r2SCAN meta-GGA gives orthorhombic SrLaNiO4 (space group Cmmm) an E_compound − E_competing phases of -21 meV per atom.
r2SCAN+rVV10 predicts that monoclinic AgBiSnSe3 (space group C2/m) has an E_compound − E_competing phases of 28 meV per atom.
r2SCAN meta-GGA gives CaZr(BO3)2 (space group R-3c) an E_compound − E_competing phases of 21 meV per atom.
r2SCAN meta-GGA predicts that Nb3Mn8Zn2Al3 (space group I4/mmm) has an E_compound − E_competing phases of 40 meV per atom and a density of states at the Fermi level of 0.60 per eV per atom.